crystal & symmetry & system & theory & remark & result \\
\hline
cubic ruthenium monosilicide & Pm-3m & - & PBEsol + non-self-consistent spin-orbit coupling on rescaled r2SCAN geometries & not checked against measurements & bulk ballistic G/A along [1-10] (T = 300 K) 0.431 ×10¹⁵ S/m² \\
Si–O bond cleavage in Si(OH)3-OHf(OH)3 (hafnium silicate cluster model) by H3PO4 in aqueous solution & - & 3 additional explicit water molecules, 1 M etchant, associative mechanism & ωB97M-V/SMD//B3LYP-D4 & this method missed its lab check; includes the metal's uptake of water; the metal may hold too few waters; forms with a further bridge, which can be much lower, were left out & G(reactant complex) − G(separated reactants) at 25 °C -62.0 kJ mol⁻¹; Gibbs free energy of the first transition state (Si-O bond formation and H transfer) relative to the separated reactants at 25 °C 1.9 kJ mol⁻¹; relative Gibbs energy of the intermediate adduct (25 °C, separated reactants taken as zero) -14.0 kJ mol⁻¹; relative free energy of TS2 at 25 °C (Si-O cleavage, separated reactants taken as zero) -2.7 kJ mol⁻¹; Gibbs energy ΔG of the post-reactive complex relative to the reactants at infinite separation (25 °C) -45.9 kJ mol⁻¹ \\
amorphous In-Ga mixed oxide with a molar In-to-Ga ratio of 1:1 & - & O atom (bonded to 1 In and 2 Ga; 2.91 Å from the defect) at an O vacancy holding two H (charge 0; as two H on metals; the missing O was bonded to 2 In and 1 Ga; nearest metals Ga at 1.9 Å, In at 2.1 Å, In at 2.2 Å, Ga at 3.6 Å and In at 3.7 Å) & LAK on r2SCAN geometries & such values missed their lab check; a learned potential made the glass & electric quadrupole coupling constant C_Q of the O-17 nucleus 2.63 MHz \\
non-crystalline Al2O3 carrying 7.2 fluorine atoms per nm² of surface & - & surface O atom (bonded to H and 2 Al; donating an H bond to F; 2.0 Å below the adsorbate-free surface's top heavy atom) beside reacted HF (split into F (on Al) and H (on O)), θ = 0.90 nm⁻² & HSE06 ΔSCF on r2SCAN+rVV10 geometries & its lab check passed, but had no case like this; one small patch, and a learned potential made the glass; the surface is metastable, as it has a lower form; other products may be lower & BE(O 1s) relative to E_vac of the surface prior to adsorption (single-line experimental calibration) 539.64 eV; O 1s binding energy shift relative to the substrate peak 1.92 eV \\
gas-phase dissociation AlMe(vinyl) → Al(vinyl) + CH3 & - & - & B2GP-PLYP-D3(BJ)//ωB97X-D3(BJ) & not checked against measurements & 0 K bond dissociation energy 1.84 eV \\
CNH2* on Al-terminated Al3Ta(110) & - & - & r2SCAN+rVV10//rev-vdW-DF2 & the same calculation in rev-vdW-DF2 missed its lab check & reaction energy to form it from the gases CH4, NH3 and H2 2.29 eV \\
a-InGaZnO4 with a surface OH coverage of 6.9 per nm² & - & reaction O-H* + HfCl4 → O-HfCl3* + HCl at a full inhibitor layer of aniline (bound by aniline + OH* → C6H6N* + H2O; 4.3 per nm²), less one molecule per cell,, 1.16 nm² surface unit cell, gas-phase pressure of 10 Pa & transition-state theory on HSE06-D3(BJ)//r2SCAN+rVV10 & not checked against measurements; from a constrained structure, not a true saddle; one patch of a glass that a learned potential made; the slab has a lower form; with estimated vibrations & log10 of the net rate per site in s⁻¹ at 150 °C, ignoring competing reactions 0.3; log10 of the net rate per site in s⁻¹ at 250 °C, ignoring competing reactions 1.1; log10 of the net rate per site in s⁻¹ at 350 °C, ignoring competing reactions 0.6 \\
HfO2/SiO2 on a (001)-oriented silicon substrate & - & Si dangling bond (backed by two Si and one O) with P in place of the Si (charge 0; 0.5 Å into the Si from the Si/SiO2 interface at the channel's upper face; nearest its centre are P at 0.0 Å, O at 1.7 Å and Si at 2.3 Å) in a stack & PBEsol on HSE06 geometries & atoms' shifts narrowly missed their lab check; one small model of the interface & initial-state shift in the 1s binding energy of one oxygen atom caused by the defect centered 1.7 Å away 0.34 eV; mean defect-induced chemical shift of the silicon 2p binding energy (initial state, 2 atoms at 2.3 Å from the defect centre) 0.32 eV; initial-state shift in the 1s binding energy of one oxygen atom caused by the defect centered 3.1 Å away -0.05 eV; initial-state shift in the 2p binding energy of one silicon atom caused by the defect centered 3.2 Å away 0.07 eV; initial-state shift in the 1s binding energy of one oxygen atom caused by the defect centered 3.3 Å away -0.04 eV; initial-state shift in the 2p binding energy of one silicon atom caused by the defect centered 3.6 Å away -0.05 eV \\
alpha-gallium(III) nitride & - & N-on-Ga antisite, lowest-energy structure taken separately for each charge & HSE06 & not checked against measurements & (+2/+1) level relative to the valence band maximum 1.07 eV; pressure coefficient of the (+2/+1) charge transition level with respect to the valence band edge -48 meV/GPa; ∂(E_CBM − ε(+2/+1))/∂P 86 meV/GPa \\
adsorbate-free W(110) & - & Ru atom (in C5H5Ru; bonded to 5 C, and to 4 W of the surface) of the adsorbed product of the step RuCp2 → Ru(C5H5)* + C5H5*, θ = 0.88 nm⁻² & r2SCAN ΔSCF on r2SCAN+rVV10 geometries & its lab check passed, but had no case like this; its calibration, in a metal, may not carry over; the product may have lower forms; less sure for a transition metal in a compound & Ru 3d5/2 core-electron binding energy (CEBE) from EF on a scale anchored to one measured line 279.62 eV \\
gaseous HMe-amd & - & 10 Pa in 100 Pa of N2, HMe-amd: N,N'-dimethylacetamidine & unimolecular rate theory on CCSD(T)//PBE0-D3(BJ) & the same calculation in ωB97M-V missed its lab check on main-group rates; faster routes may be missing & upper-limit log10 k_tot (k_tot in s⁻¹), single-step unimolecular dissociation, all channels, 100 °C -25.5; upper-limit log10 k_tot (k_tot in s⁻¹), single-step unimolecular dissociation, all channels, 200 °C -16.1; upper-limit log10 k_tot (k_tot in s⁻¹), single-step unimolecular dissociation, all channels, 300 °C -9.9; upper-limit log10 k_tot (k_tot in s⁻¹), single-step unimolecular dissociation, all channels, 400 °C -5.6; temperature at which the upper bound on the total single-step unimolecular decomposition rate constant reaches 0.01 s⁻¹ 515 °C \\
oxygen vacancy (V_O) close to the interface between amorphous HfO2 and amorphous InGa3Zn2O8 & - & 1.4 Å into the amorphous InGa3Zn2O8 from interface 1, total charge +2, reaction: H in the O vacancy + H on a nearby anion → the vacancy + H2 & r2SCAN + harmonic transition-state theory & one path at one site in one model; only H's modes are counted; no tunnelling; not checked against measurements & deuterium kinetic isotope effect (kH/kD) on the forward rate constant at 125 °C 3.3; deuterium kinetic isotope effect (kH/kD) on the forward rate constant at 400 °C 2.2; kH/kD for the reverse reaction at 125 °C 2.4; kH/kD for the reverse reaction at 400 °C 2.1 \\
TiN(100) (bare) versus OH-terminated a-SiO2 at 4.1 per nm² & - & initial uptake of tetrakis(ethylmethylamido)hafnium with no inhibitor, P_prec = 10 Pa & transition-state theory on r2SCAN+rVV10 (no better than guessing on published processes) & this method missed its lab check on sticking probabilities; first steps on ideal surfaces, not a film's selectivity; one patch of a glass that a learned potential made; the slab has a lower form; this approach missed its lab check on selectivity; uptake on SiO2 may be too high; uptake on TiN(100) may be too high & base-10 logarithm of the TiN(100)-to-SiO2 uptake rate ratio at 150 °C 0.0; base-10 logarithm of the TiN(100)-to-SiO2 uptake rate ratio at 250 °C 0.0; base-10 logarithm of the TiN(100)-to-SiO2 uptake rate ratio at 350 °C 0.0 \\
CF3⁻ loss from Al(CF3)2⁻ to form Al(CF3) in the gas phase & - & - & ωB97M-V//ωB97X-D3(BJ) & not checked against measurements & ΔE of dissociation at 0 K 2.38 eV \\
In-Ga-Zn oxide (amorphous, 5:1:6 metal atomic ratio) & - & Zn atom (bonded to 5 O at 1.94 to 2.35 Å), pristine, quenched model 1 & r2SCAN with semicore states & such values missed their lab check; a learned potential made the glass & QCC C_Q for Zn-67 -25.0 MHz \\
zircon-type hafnium orthosilicate & - & pair made of Si-site B and O-site F, charge 0, Cs symmetry, local vibrational mode: the highest of 3 & PBEsol at r2SCAN's lattice & its lab check passed, but had no case like this & vibrational frequency in the harmonic approximation 1200 cm^-1 \\